First-principles data

At the rVV10 level, monoclinic C₈H₆S₂ (P2₁/c) (uniaxial strain ∥ [001]: -1.5%) shows a m_e* of 2.73 mₑ.

According to r2SCAN, AuAgBr6 (P312) has a cell volume per atom of 28 Å^3/atom.

According to LDA, orthorhombic CS₂ (Pnma) has a hole conductivity effective mass (directional harmonic mean) of 1.562 mₑ.

At the HSE06 level, rhombohedral CdS (R3m) (uniaxial strain ∥ [11̄00]: +1.5%) shows a calculated bandgap of 2.2 eV. As measured, unstrained CdS (P63mc) has a band gap of 2.4 eV (295 K).

At the rev-vdW-DF2 level, monoclinic AgNbS₃ (P2₁/m) shows a calculated bandgap of 0.0 eV.

According to r2SCAN+rVV10, trigonal Hf₂TaZrS₈ (P3m1) has a ΔH_f of -1.7 eV/atom.

According to HSE06, spinel CdAl₂O₄ (P = 4 GPa) has a calculated bandgap of 4.6 eV.

At the SevenNet-0 (machine-learned potential) level, monoclinic GaAl₄B₃P₈ (Cm) shows a cell volume per atom of 17 Å^3/atom.

According to r2SCAN+SOC, orthorhombic SrCu₂O₃ (Cmmm) has a DOS near E_F (about ±0.2 eV) of 0.305 states/eV per atom.

According to rev-vdW-DF2, tetragonal Ni₂AuCuIn₈ (P422) (+2.25% shear deformation between [001] and [110]) has a calculated bandgap of 0.0 eV.

At the r2SCAN level, orthorhombic Hf₂ZrSiO₈ (Cmm2) (using the Hf₂TiSiO₈ cell parameters) shows a hole conductivity effective mass (directional harmonic mean) of 2.134 mₑ.

According to r2SCAN, trigonal PdAu₃Sb₆ (P3m1) has a ΔH_f of 0.0 eV/atom.

According to RPA@r2SCAN, rhombohedral Mg₃VNi₄ (R3̄m) has a ΔH_f of -0.1 eV/atom.

According to TM, orthorhombic Cd₈S₃O₂SeTe₂ (Pmm2) has a calculated bandgap of 0.0 eV.

According to r2SCAN, In5Ga3Sb8 (C2/m) has a cell volume per atom of 26 Å^3/atom.

At the PBEsol level, orthorhombic In₂Al₃PAs₄ (Imm2) (under biaxial strain of +3% in the (001) plane, other dimensions fixed) (remark: without LO-TO splitting) shows a highest phonon wavenumber at q = 0 (without LO–TO splitting) of 365 cm⁻¹.

According to HSE06, Ag2CdSiSe2Te2 (Fmm2) has a longest Se–neighbour distance in the first coordination sphere of 2.766 angstrom.

According to PBEsol, hexagonal AlAuB₄ (P6/mmm) has a cell volume per atom of 9 Å^3/atom.

At the r2SCAN level, orthorhombic In₃AlN₂As₂ (Pmm2) shows a cell volume per atom of 20 Å^3/atom.

At the rev-vdW-DF2 level, trigonal Hf₂SnS₂Se₄ (P3m1) (P = 1 GPa) shows a calculated E_g (direct) of 1.144 eV.

According to LDA, orthorhombic Ge₃Si₃C₄ (Imm2) has a DOS near E_F (about ±0.2 eV) of 0.133 states/eV per atom.

According to r2SCAN+SOC, tetragonal FePd₂Cu (I4/mmm) (parallel spins) has a net magnetization of 1.0 μB/atom.

According to MACE-MPA-0 (machine-learned potential), tetragonal Ta₄RhIn (I422) (remark: doubtful: the cell is unstable against strain in DFT) has a polycrystalline shear modulus in the Voigt-Reuss-Hill approximation of 20.53 GPa, a Hill Young's modulus E_H of 59.62 GPa, a second-order elastic constant C11 of 251.5 GPa, a second-order elastic constant C12 of 203.8 GPa, a second-order elastic constant C13 of 159.1 GPa and a second-order elastic constant C33 of 328.6 GPa.

At the SevenNet-0 (machine-learned potential) level, orthorhombic BaLaAuTe₃ (Cmcm) shows a cell volume per atom of 35 Å^3/atom.

At the HSE06 level, tetragonal CsK₂MnSe₄ (I4̄2m) shows a net magnetization of 0.2 μB/atom.

At the TASK level, tetragonal NaLiRaSnTe₄ (I4̄) shows a calculated E_g (direct) of 1.740 eV.

According to vdW-DF2, monoclinic Ag₂Sb₂MnSe₆ (C2/m) has a calculated bandgap of 0.0 eV.

At the HSE06 level, rhombohedral La₂GeI₂ (R3̄m) (P = 2 GPa) shows a calculated bandgap of 0.6 eV.

At the rev-vdW-DF2 level, trigonal TaSiGe (P3₁12) shows a cell volume per atom of 15 Å^3/atom.

According to PET-OMat-S (machine-learned potential), TiMo4Al (C2/m) (+0.75% uniaxial strain along [001]) has an E_strain of 0.617 meV/atom and a tension-positive uniaxial stress of 1.677 GPa.

At the PBEsol level, trigonal SiC (P3m1) (uniaxial strain ∥ [11̄00]: -2%) shows a m_e* of 0.35 mₑ. In experiments on unstrained SiC (α, P63mc), the electron mass is 0.6 m_e (averaged effective mass).

At the MACE-MPA-0 (machine-learned potential) level, Ga2Se2Te (I41md) (-0.5% biaxial strain in the (100) plane) shows an E_strain of 0.257 meV/atom and a mean in-plane stress σ_∥ (positive = tensile) of -0.273 GPa.